Si vacancy near the interface of SiO$_{2}$ on the (0001) and (000-1) faces of 4H-SiC, 0.7 Å into the 4H-SiC from interface 1, the Si face, (0001), of 4H-SiC against SiO2, at a site bonded to 3 C + 1 O
functional: HSE06
remark: one site in one model; includes a wider rearrangement of the stack; its rebonding leaves an atom further out short of a bond; not converged with the cell's size; a broken-symmetry spin state; this method missed its lab check
effective correlation energy U (charge -2): 0.77 eV